formula  space group  case  functional  remark  ω_max(Γ) [cm⁻¹]
Al5P4As  Imm2, #44  -  r2SCAN  without LO-TO splitting  452
AgRhSe2  R3m, #160  -  PET-OMAD-S (machine-learned potential)  without LO-TO splitting  228
In3AlP2As2  P3m1  -  r2SCAN  without LO-TO splitting  376
Ag2BiGaSe4  I-4, #82  -  r2SCAN  without LO-TO splitting  223
Cu10CoNi  I4/mmm, #139  in the unit cell of Ir10CoNi  PET-OMat-S (machine-learned potential)  without LO-TO splitting  175
Cd3MgSeTe3  R3m, #160  -  PBEsol  without LO-TO splitting  292
Ti2Cd  I4/mmm, #139  -  PBEsol  without LO-TO splitting  272
ScAl5N6  P3m1, #156  under biaxial strain of -3% in the (0001) plane  PBEsol  without LO-TO splitting  863